[DFT (PBEsol)] Y2PdAu3Ga4 in C222, Li substituting for Ga (site 2 of 3), 1 in 12: ΔE_sub = 0.1 eV
[PET-OMAD-S (machine-learned potential)] MgZn₃STe₃ in Amm2, no. 38, Br_S, 1 in 4: ΔE_sub = 0.3 eV
[rev-vdW-DF2] magnesium iridium gallium boride Mg₂Ir₅GaB₂ in P4/mbm, no. 127, Al_Ga, 1 in 4 (remark: doubtful: it includes the strain energy of another functional's geometry): ΔE_sub = -0.8 eV
[SCAN+rVV10] RbBrCl₂ in P6₃/mmc, no. 194, Se_Br, 1 in 8 (remark: doubtful: it includes the strain energy of another functional's geometry): ΔE_sub = 1.4 eV
[PBEsol+D3(BJ)] sodium indium chloride Na₃InCl₆ in R3, no. 146, Mg_Na (site 3 of 3), 1 in 9 (remark: doubtful: it includes the strain energy of another functional's geometry): ΔE_sub = 0.7 eV
[r2SCAN+D3(BJ)] hafnium oxide Hf₂O in Pnnm, no. 58, Cl_O, 1 in 8: ΔE_sub = 5.0 eV
[DFT (LDA)] Hf5Se4 in I4/m, I substituting for Se, 1 in 12 (remark: doubtful: it includes the strain energy of another functional's geometry): ΔE_sub = 1.3 eV
[PET-OMat-S (machine-learned potential)] Sc-Pt-Ag compound Sc₄Pt₃Ag in R3̄m, no. 166, Ti_Sc (8-fold site), 1 in 16: ΔE_sub = 0.8 eV